DFT results

formula & symmetry & case & method & remark & A_iso(¹⁷⁷Hf) [MHz] & dipolar ¹⁷⁷Hf hyperfine coupling constant T (A∥ = a_iso + 2T) [MHz] \\
\hline
monoclinic HfO2 & P21/c & Cr on Hf's site, charge +2, spin 1, about C1 symmetry, nucleus: Hf with 7 O at 2.03 to 2.24 Å, 3.08 Å from the atom with the most spin & DD-PBE0 on HSE06 geometries & hardly checked against measurements for such a metal; a lower, rearranged state exists; the isotropic part lacks core polarization & 18.7 & 1.11 \\